Simulation summary

Within RPBE//rev-vdW-DF2, the reaction Ru(chd)(CO)* → Ru(chd)* + CO* on Ru(10-11) (chd: 1,3-cyclohexadiene) (remark: this method puts whole depositions too far uphill) is found to have a reaction energy at infinite separation of the adsorbed species of -0.16 eV.
The reaction imidazole → N2C3H3* + H* (by N-H scission) on clean Mo(110) (simulation cell cross-section 1.12 nm²) was studied in rev-vdW-DF2//r2SCAN+rVV10 (remark: not checked against measurements), where its adsorbed-product state energy with respect to the isolated reactants (with annealing of the surface) equals -2.74 eV.